Computed values

| Formula | Space group | Case | Method | Remark | Result |
|---|---|---|---|---|---|
| orthorhombic Sr$_{2}$IrGe | Amm2, no. 38 | - | r2SCAN meta-GGA | - | electronic DOS in a window of about ±0.2 eV centered on the Fermi energy 0.487 states/eV per atom; average v$_{F}$ 4.638 10⁵ m/s |
| monoclinic La$_{2}$PtSn$_{2}$ | C2/m, no. 12 | - | DFT (PBEsol) | - | lowest optical phonon frequency at Γ (imaginary shown as negative) 45.98 1/cm |
| triclinic ZnCdMnNbO$_{6}$ | P1, no. 1 | - | TM | doubtful: it includes the strain energy of another functional's geometry | enthalpy of formation -1.90 eV/atom |
| tetragonal Cu$_{3}$Zn | I4/mmm, no. 139 | Zn-site Ga (Ga$_{Zn}$), on 1 of 9 sublattice sites | HSE06 hybrid DFT | - | electronic DOS in a window of about ±0.4 eV centered on the Fermi energy 0.223 states/eV per atom |
| monoclinic CdSn$_{5}$TeS$_{5}$ | Cm, no. 8 | - | WC | doubtful: it includes the strain energy of another functional's geometry | energy relative to the composition-weighted average of CdSn$_{5}$Te$_{6}$ and CdSn$_{5}$S$_{6}$ in their C2/m forms 40.79 meV/atom |
| WMoSe2Te2 | - | neutral W-on-Mo antisite in a sheet, 36-atom cell | HISS | - | ionisation energy 5.40 eV |
| MgLaNi2As2 | C2/m | Pb substituting for Mg, 1 in 4 | r2SCAN meta-GGA | - | energy of substitution 2.52 eV |
| monoclinic YSc$_{3}$Al$_{2}$N$_{6}$ | Cm, no. 8 | - | r2SCAN meta-GGA | - | aggregate shear-wave velocity V$_{S}$ 5.394 km/s; Debye temperature from elastic wave velocities 801.2 K |
| MgCd3Sn2O8 | Imm2 | In substituting for Sn, 1 in 4 | r²SCAN+D3(BJ)-ATM | - | energy of substitution 1.79 eV |
| orthorhombic Sn$_{2}$SbSe$_{4}$ | Fdd2, no. 43 | - | r2SCAN meta-GGA | - | a-axis lattice constant 13.95 Å; b 13.97 Å; unit cell dimension c 8.221 Å; D$_{calc}$ 5.596 g/cc; average nearest-neighbour interatomic distance 2.776 Å; shortest nearest-neighbor distance 2.727 Å |
| tetragonal Li$_{2}$AlGaSe$_{4}$ | P$\bar{4}$2m, no. 111 | - | DFT-LDA | doubtful: it includes the strain energy of another functional's geometry | energy relative to the composition-weighted average of LiGaSe$_{2}$ and LiAlSe$_{2}$ in their P$\bar{4}$m2 forms 0.789 meV/atom |
| orthorhombic Sc$_{3}$In$_{2}$GaN$_{6}$ | Amm2, no. 38 | neutral N vacancy (V$_{N}$) (site 6 of 6), 24-atom supercell | vdW-DF3-opt2 | - | computed largest spacing between adjacent energy levels near the Fermi level 0.358 eV; computed occupied-unoccupied gap 0.000 eV |
| rhombohedral Sc$_{4}$Ir$_{2}$In | R$\bar{3}$m, no. 166 | neutral Sc vacancy (V$_{Sc}$) (10-fold site), 49-atom cell, chemical potentials of the pure elements | DFT-LDA | doubtful: it includes the strain energy of another functional's geometry | E$_{f}$ 2.35 eV |
| Rb4IrO4 | C2/m | (010) surface, 6.5 Å film | DFT-LDA | - | maximum atom-resolved spin moment 1.498 μB |
| tetragonal RhPtPd$_{6}$ | P4/mmm, no. 123 | neutral Pd vacancy (V$_{Pd}$) (next to 8 Pd and 4 Pt), 32-atom cell, chemical potentials of the pure elements | r²SCAN+rVV10 | - | E$_{f}$ 1.47 eV |
| Na2LiPSe4 | I-4 | (100) surface, 3.6 Å film | AM05 | doubtful: it includes the strain energy of another functional's geometry | E$_{surf}$ 0.27 J m-2 |
| trigonal Nb$_{3}$CrAl$_{2}$C$_{2}$ | P3m1, no. 156 | - | r²SCAN+SOC | - | electronic DOS in a window of about ±0.4 eV centered on the Fermi energy 0.444 states/eV per atom |
| monoclinic MgAl$_{2}$Se$_{2}$S$_{2}$ | C2, no. 5 | - | DFT (PBEsol) | - | bulk modulus K 41 GPa |
| Nb6CN5 | P-6m2 | Bi substituting for Nb (site 1 of 3), 1 in 24 | MS-PBEl | doubtful: it includes the strain energy of another functional's geometry | energy of substitution 6.43 eV |
| tetragonal MnFe$_{5}$Ni$_{4}$(1 1 0) | P4mm, no. 99 | 6.9 Å thin film | HSE06 hybrid DFT | - | computed band gap E$_{g}$ 0.00 eV |
| FeB-type ZrGe(1 1 0) | - | 3.4 Å thin film | HISS+SOC | - | work function φ 3.77 eV |
| ZrNiSi | Imm2 | neutral C interstitial, 24-atom cell | vdW-DF-C09 | - | electronic DOS in a window of about ±0.4 eV centered on the Fermi energy 0.543 states/eV per atom |
| cubic CaCu$_{3}$Sn$_{4}$O$_{12}$ | Im$\bar{3}$, no. 204 | neutral O vacancy (V$_{O}$), 40-atom cell, chemical potentials of the pure elements | HSE06 hybrid DFT | doubtful: it includes the strain energy of another functional's geometry | E$_{f}$ 4.18 eV |
| Ta₂WMoP₄ | P-6m2 | V_{P}⁰ defect (next to 3 Mo and 3 Ta), 32-atom supercell | r2SCAN meta-GGA | - | mean outward displacement of first-shell atoms from the defect site 0.002 Å; largest host-atom relaxation distance 0.078 Å |